Q: What does r2SCAN-L give for ordered MgTe0.5Se0.5 (P4/mmm, No. 123)?
A: The alloy formation enthalpy from the Fm-3m parent compounds MgSe and MgTe is 54.51 meV atom⁻¹.

Task: estimate the HSE06 result for ordered MgTe0.25Se0.75 (Pm-3m, No. 221) (remark: doubtful: it includes the strain energy of another functional's geometry).
Answer: alloy formation enthalpy from the Fm-3m parent compounds MgSe and MgTe 44.84 meV atom⁻¹